the gas-phase dissociative ionization e⁻ + RhCp(NH3) → RhCp⁺ + NH3 + 2 e⁻ by B2GP-PLYP-D3(BJ)//ωB97X-D3(BJ) (remark: not checked against measurements) -> thermodynamic threshold energy at 0 K 7.52 eV
OH⁺ + Cu + 2e⁻ fragmentation channel of gas-phase Cu(OH) under electron ionization by CCSD(T)//ωB97X-D3(BJ) (remark: not checked against measurements) -> thermodynamic threshold energy at 0 K 16.17 eV
gas-phase dissociative electron attachment e⁻ + SiCpH2 → SiH2⁻ + Cp by ωB97M-V//ωB97X-D3(BJ) (remark: not checked against measurements) -> thermodynamic threshold energy at 0 K 0.92 eV
gas-phase dissociative electron attachment e⁻ + nHexNH2 → CH3CH2CH2CH2CH2CH2⁻ + NH2, parent molecule: hexylamine by r2SCAN-D4//ωB97X-D3(BJ) (remark: not checked against measurements) -> thermodynamic threshold energy at 0 K 3.38 eV